methylated a-SiO2 (SiOCH model) with 2.8 Si-CH3 and 1.4 OH per nm², reaction CF3COOH → O2CCF3* + H* (opening one of the surface's Si-O bonds), 1.45 nm² surface unit cell by r²SCAN+rVV10 (remark: one patch of a glass that a learned potential made; the slab may have a lower form) -> Bader charge of the reacting Si atom at the transition state 3.21 e, Bader charge of the reacting H atom at the transition state 0.65 e